Computed values

formula, space group, system, method, surface energy γ [J/m^2]
Nb5SiB2, "I4/mcm, tetragonal", (310) surface plane, DFT (r2SCAN), 2.98
bismuth orthotantalate, "P-1, triclinic", (001) surface plane, DFT (r2SCAN), 0.74
SrIr2Al9, I41/amd, (110) surface, DFT (r2SCAN), 1.12
tantalum ruthenium silicide Ta11RuSi24, "C2, monoclinic", (13-1) surface plane, DFT (r2SCAN), 2.19
scandium tungsten silicide Sc2W3Si4, "Pnma, orthorhombic", (100) surface plane, DFT (r2SCAN), 2.22
LiSr17Cu18P18, P3m1, (01-11) surface, DFT (r2SCAN), 0.99
Bi5O2S5, "C2/m, monoclinic", (010) surface plane, DFT (r2SCAN), 0.23
Pb2O3, P21/c, (10-2) surface, DFT (r2SCAN), 0.48